DFT results

## SnO(OH)2 in P1
r2SCAN+rVV10 results
magnetic moment: 0.00 μ_B/atom

## KCrO$_2$ in Cmcm
r2SCAN+rVV10 results
magnetic moment: 0.00 μ_B/atom